First-principles data

PBE0-D3(BJ)/SMD//B3LYP-D4 run on splitting of the silicon model compound SiH(SiH3)F-SiH3 at the Si-Si bond by the OH⁻ anion in water, 3 additional explicit water molecules, 1 M etchant, associative mechanism (remark: this method missed its lab check) finished: Gibbs free energy of activation ΔG‡ at 25 °C for the greatest climb from the reactants or any previously reached minimum = 32.2 kJ mol⁻¹, log₁₀(k_TST/s⁻¹) per bond (25 °C, [etchant] = 1 M) = 7.2
ωB97M-V/SMD//B3LYP-D4 run on the aqueous cleavage of the Si-Si bond of SiF3-SiH2SiH3 (a cluster model of silicon) by water, 3 further explicit waters, in pure water, associative path (remark: this method missed its lab check) finished: Gibbs free energy of activation ΔG‡ at 25 °C for the greatest climb from the reactants or any previously reached minimum = 86.1 kJ mol⁻¹, decadic logarithm of the Eyring–Polanyi rate per bond in s⁻¹ at 25 °C in neat water = -2.3
LC-ωPBE-D3(BJ)/SMD//B3LYP-D4 run on aqueous etch step in which acetic acid breaks the W-O bond of the WO3 model cluster WO2(OH)-OWO2OH, 3 additional explicit waters, etchant concentration 1 mol/L, via initial coordination of the entering group to the metal (remark: this method missed its lab check; the metal has fewer neighbors than in many solids, so may react far more easily than its film; the metal may hold too few waters; ωB97M-V's barriers on metals are below measured ones; forms with a further bridge, which can be much lower, were left out) finished: Gibbs free energy of activation ΔG‡ at 25 °C for the greatest climb from the reactants or any previously reached minimum = 45.0 kJ mol⁻¹, log₁₀(k_TST/s⁻¹) per bond (25 °C, [etchant] = 1 M) = 4.9
LC-ωPBE-D3(BJ)/SMD//B3LYP-D4 run on aqueous cleavage of the Si-Si bond of SiF2-Si on an edge of a ten-atom silicon cage capped with H, as on a (100) face (a cluster model of silicon), by HF with H3O⁺, microsolvated by 3 additional H2O, c(preassociated etchant) = 1 mol/L, competing associative path, not the lowest path found (remark: this method missed its lab check) finished: Gibbs free energy of activation ΔG‡ at 25 °C for the greatest climb from the reactants or any previously reached minimum = 117.3 kJ mol⁻¹
ωB97M-V/C-PCM//B3LYP-D4 run on water-induced B-N bond scission in the B(OH)2-NHBH2 model cluster for boron nitride, aqueous phase, associative reaction in pure water with 3 more waters included explicitly, alternative to the lowest route found (remark: this method missed its lab check; a structure keeps a stray imaginary mode) finished: Gibbs free energy of activation ΔG‡ at 25 °C for the greatest climb from the reactants or any previously reached minimum = 122.8 kJ mol⁻¹
LC-ωPBE-D3(BJ)/SMD//B3LYP-D4 run on aqueous oxidation of the SiF2-Si back bond at an edge site of an H-capped Si10 cluster modelling silicon (100), by H2O2 with NH3, +3 explicit H2O, [etchant] = 1 mol/L, preassociated, alternative to the lowest path, stepwise oxidation (remark: this method missed its lab check) finished: Gibbs free energy of activation ΔG‡ at 25 °C for the greatest climb from the reactants or any previously reached minimum = 39.1 kJ mol⁻¹
r²SCAN-D4/SMD//B3LYP-D4 run on the aqueous oxidation of the Si-H bond of SiH2(CH3)-H (a cluster model of hydrogen-rich SiC or SiCO) by peracetic acid, 3 further explicit waters, etchant at 1 mol/L, an alternative to the lowest path found, one-step oxidation (remark: this method missed its lab check) finished: Gibbs free energy of activation ΔG‡ at 25 °C for the greatest climb from the reactants or any previously reached minimum = 99.3 kJ mol⁻¹
LC-ωPBE-D3(BJ)/SMD//B3LYP-D4 run on combined attack of HF(aq) and H3O⁺(aq) that cleaves the Si–N bond in silicon nitride modeled as the cluster Si(NHSiH3)(OH)2-NHSiH3, 3 extra explicit H2O, [preassociated etchant] = 1 M, associative mechanism (remark: this method missed its lab check; rough, as its top isn't a saddle; ωB97M-V's Si-N barriers are far below those from measured etch rates) finished: Gibbs free energy of activation ΔG‡ at 25 °C for the greatest climb from the reactants or any previously reached minimum = 33.5 kJ mol⁻¹, lg(k/s⁻¹) per bond from Eyring theory at 25 °C and c(preassociated etchant) = 1 mol/L = 6.9
PBE0-D3(BJ)/SMD//B3LYP-D4 run on the aqueous cleavage of the Ge-O bond of Ge(OH)F2-OSiH3 (a cluster model of SiGe's oxide) by acid hydrolysis with H3O⁺, 3 further explicit waters, etchant at 1 mol/L, associative path (remark: this method missed its lab check; probably too high, as the hydronium must stay beside the bond) finished: Gibbs free energy of activation ΔG‡ at 25 °C for the greatest climb from the reactants or any previously reached minimum = 48.7 kJ mol⁻¹, log₁₀(k_TST/s⁻¹) per bond (25 °C, [etchant] = 1 M) = 4.3
ωB97M-V/C-PCM//B3LYP-D4 run on aqueous-phase hydrolysis of the Si-O linkage by H3O⁺ in the Si(OSiH3)2(OH)-OH cluster representing SiO2, 3 additional explicit water molecules, 1 M etchant, associative mechanism (remark: this method missed its lab check; probably too high, as the hydronium must stay beside the bond) finished: Gibbs free energy of activation ΔG‡ at 25 °C for the greatest climb from the reactants or any previously reached minimum = 71.1 kJ mol⁻¹, log₁₀(k_TST/s⁻¹) per bond (25 °C, [etchant] = 1 M) = 0.3
ωB97M-V/SMD//B3LYP-D4 run on hydrolysis of the Ge-H bond of GeH2(SiH3)-H (a cluster model of SiGe) by water assisted by H3PO4 in aqueous solution, 3 more waters included explicitly, 1 mol dm⁻³ etchant, proceeds directly with no adduct (remark: this method missed its lab check; ωB97M-V's barriers for Ge and SiGe are far above those from measured etch rates) finished: Gibbs free energy of activation ΔG‡ at 25 °C for the greatest climb from the reactants or any previously reached minimum = 156.4 kJ mol⁻¹, log₁₀(k_TST/s⁻¹) per bond (25 °C, [etchant] = 1 M) = -14.6, log_10 of the second-order transition-state theory rate constant per bond in M⁻¹ s⁻¹ (25 °C, dilute limit) = -14.6
ωB97M-V/C-PCM//B3LYP-D4 run on Si–N bond cleavage in SiF3-NHSi(CH3)3 (a cluster model of SiCN) by F⁻ in aqueous solution, 3 additional explicit water molecules, 1 M etchant, associative mechanism (remark: this method missed its lab check; ωB97M-V's Si-N barriers are far below those from measured etch rates) finished: Gibbs free energy of activation ΔG‡ at 25 °C for the greatest climb from the reactants or any previously reached minimum = 46.3 kJ mol⁻¹, log₁₀(k_TST/s⁻¹) per bond (25 °C, [etchant] = 1 M) = 4.7